Simulation summary

Crystal & Space group & System & Functional & Remark & Result \\
\hline
added Sn atom in a-SiBCN (8% H) & - & charge state 0, averaged over the lowest-energy site in each cell & DD-PBE0 on r2SCAN geometries & not checked against measurements; the glass is a bond-switching model; the guest binds to a flaw of the glass in some cells; the glass settled further in some cells & solution energy relative to a free tin atom -2.75 eV \\
deprotonation of aqueous [Ce(HO$_{2}$)(H$_{2}$O)$_{7}$]³⁺ to give [Ce(O$_{2}$)(H$_{2}$O)$_{7}$]²⁺ and H⁺ & - & ligand, in any protonation state: peroxide & r2SCAN-D4/SMD//B3LYP-D4 with 12 explicit outer waters & the same calculation in ωB97M-V/SMD missed its lab check; the method's mean absolute error on like measurements is 2.6 log units & −log K$_{a}$ at 25 °C -4.2 \\
baddeleyite (zirconium(IV) oxide) & - & Hg atom occupying a Zr lattice site (Hg$_{\mathrm{Zr}}$), charge -1, spin 1/2, about C1 symmetry, nucleus: Zr with 7 O at 2.01 to 2.33 Å, 4.67 Å from the atom with the most spin & r2SCAN on HSE06 geometries & this charge is never the stable one; the isotropic part lacks core polarization; in a test radical the isotropic part was over 25% off the all-electron value & axial hyperfine parameter b of ⁹¹Zr (defined by A∥ = a + 2b) -2.68 MHz \\
hydroxylated alpha-Al$_{2}$O$_{3}$ (0001) carrying 15.3 × 10¹⁴ bridging OH/cm² & - & band of the antisymmetric Mo-O stretch of O bonded to two Al and Mo (mixed with the skeletal bend at Al bonded to six O; 2 modes per cell) at the reacting site after the step O-H* + (O)2MoF4* → (O)3MoF3* + HF (earlier: MoF6 binds at O-H and loses F as HF, then the grafted group loses F as HF to another O-H), cell covering 1.4 square nanometres & DFT (PBEsol) & the product may have lower forms & mean length of the bonds involved in the stretch 1.836 Å \\
transition state of the gas-phase ligand exchange GeH4 + Al(N(CH3)2)3 → GeH3N(CH3)2 + AlH(N(CH3)2)2 & - & singlet-state reaction & ωB97X-D3(BJ) & - & magnitude of the imaginary wavenumber 237 cm-1; Ge···Al separation in the additional bonding contact between the reactants 2.82 Å; Mayer bond order of the additional Ge–Al bond between the two reactants 0.24; net Hirshfeld charge on the first reactant moiety -0.01 e \\
NH3 adsorbed on Ru(10-15) precovered with 2.4 Me-amd per nm² & - & 1.69 nm² cell, Me-amd: N,N'-dimethylacetamidinate & optB88-vdW//rev-vdW-DF2 & the same calculation in rev-vdW-DF2 missed its lab check on clean surfaces; the clean surface's cell may differ in width & ΔΔE_ads vs. clean surface (positive = weaker binding) 0.38 eV \\
cubic ordered Ga$_{0.875}$Al$_{0.125}$As & No. 216 & Nb atom occupying an Al lattice site (Nb$_{\mathrm{Al}}$), ordered phase of the alloy & r2SCAN with HSE06 band edges & - & lowest value of q among the stable charge states 0.00 e \\
α-cristobalite SiO2(101) with 4.9 single silanols per nm² & - & band of the O-H stretch of weakly hydrogen-bonded OH bonded to Si (the 3rd highest in wavenumber of 3 such; one mode per cell) at the reacting site after the step Zr-O-H* + HfCl4 → Zr-O-HfCl3* + HCl (earlier: ZrCl4 binds at O-H and loses Cl as HCl, then H2O replaces the grafted group's Cl with OH, releasing HCl (three times)), 1.6 nm² cell & r2SCAN+rVV10 & such values missed their lab check in r2SCAN+rVV10; the product may have lower forms; rough for a hydrogen-bonded group & Morse-corrected vibrational frequency 3427 cm-1 \\
bare, unpassivated (110) In$_{0.5}$Ga$_{0.5}$As & - & surface Ga atom (bonded to 3 As, and to Cl of the adsorbate; 0.4 Å below the adsorbate-free surface's top heavy atom) beside reacted SiH2Cl2 (split into ClH2Si (on As) and Cl (on Ga)), adsorbate coverage of 0.69 per nm² & r2SCAN ΔSCF on r2SCAN+rVV10 geometries & its lab check passed, but had no case like this; the alloy is an ordered stand-in; its calibration, in a metal, may not carry over; other products may be lower & Ga 2p3/2 BE (vs. E$_{vac}$ of the adsorbate-free surface, one-point calibration to experiment) 1121.90 eV \\
near-interfacial V_O center in the SiO$_{2}$ (amorphous)/β-Ga$_{2}$O$_{3}$($\bar{2}$01) stack & - & 1.3 Å into the amorphous SiO2 from interface 2, at a site bonded to 2 Si, Fermi level at the VBM of β-Ga2O3, against O2 molecules & HISS & one site in one model; not checked against measurements & defect formation energy in charge state +2 -2.45 eV; defect formation energy in charge state +1 1.96 eV; defect formation energy in charge state 0 5.70 eV \\
gaseous PH(NEt2)2 & - & name: bis(diethylamino)phosphine & ωB97M-V//ωB97X-D3(BJ) & not checked against measurements & ionisation energy (vertical) 7.86 eV; adiabatic IE 7.09 eV \\
product complex of the gas-phase protolysis Nb((CH3)3CN)(N(CH3)2)3 + (CH3)2NNH2 → Nb(CH3N(CH3)NH)((CH3)3CN)(N(CH3)2)2 + HN(CH3)2 & - & multiplicity: singlet & ωB97X-D3(BJ) & - & entropy with respect to the infinitely separated reactants (298 K, 1 bar) -199.6 J/(mol K); net Hirshfeld charge on the first reactant moiety 0.12 e \\
monoclinic indium gallium zinc oxide (InGaZnO$_{4}$) & No. 10 & Hf–F complex (Hf$_{\mathrm{In}}$–F$_{\mathrm{i}}$), ordered-cation cell, In site, coordination number 6 (O), d$_{avg}$ = 2.19 Å, M = 0 μB (q = +2), M = 1 μB (q = +1) & HSE06 hybrid DFT & the same atoms are lower as another defect; from an extrapolated curve; such barriers missed their lab check, and real ones can be far lower & classical electron trapping barrier from configuration-coordinate potential energy curves, defect charge +2 before capture 0.09 eV; Marcus barrier for electron capture in charge state +2 0.00 eV; Marcus hole-capture barrier, q = +1 0.64 eV \\
In-Ga-Zn oxide (amorphous, 1:2:1 metal atomic ratio) & - & Ga atom (bonded to 4 O; 3.74 Å from the defect) at an O vacancy (charge +2; the missing O was bonded to 2 Ga and 1 Zn; nearest metals Ga at 2.5 Å, Zn at 2.7 Å, Ga at 2.7 Å, Ga at 2.9 Å and Ga at 3.1 Å) & HSE06 on r2SCAN geometries & such values missed their lab check; a learned potential made the glass & C_Q(⁷¹Ga) -23.8 MHz \\
bare Mo(110) surface & - & band of the antisymmetric C-H stretch of CH3 bonded to O (2 modes per cell) at the reacting site before the step OMe* → O* + CH3* (earlier: OMe is adsorbed alone), cell covering 1.1 square nanometres & r2SCAN+rVV10 & - & mean length of the bonds involved in the stretch 1.093 Å; Cartesian spring constant between the bonded atoms along the internuclear axis 30.0 eV/Å² \\
amorphous indium zinc oxide with an atomic In:Zn ratio of 1:3 & - & O atom (neighbours Zn at 1.91 Å (which has 3 O), Zn at 1.98 Å (4 O), Zn at 2.10 Å (4 O), In at 2.36 Å (5 O); 2.61 Å from the defect) at an O vacancy (charge 0; the missing O was bonded to 2 In and 2 Zn; nearest metals Zn at 1.8 Å, In at 2.2 Å, In at 2.2 Å, Zn at 2.4 Å and Zn at 3.1 Å) & HSE06 ΔSCF on r2SCAN geometries & not checked against measurements; a learned potential made the glass; it may ionize in a larger cell & ΔBE(O 1s) relative to the O mean in the defect-free film 0.36 eV \\